Calculated properties

revPBE run on ordered Ta0.5Nb0.5As0.5P0.5 [Cm, monoclinic], substitutional zirconium impurity at the niobium site (next to 2 As and 4 P), 25% Zr-doped, at a (010) biaxial strain of -0.75% (ordered structure's axes) (remark: doubtful) finished: density of states within about 0.4 eV of the Fermi level = 0.329 states/eV per atom
DFT (PBE) run on rhodium silicide (RhSi) [P2_1/c, monoclinic], (010) surface, 4.6 Å thick layer finished: density of states within about 0.4 eV of the Fermi level = 0.396 states/eV per atom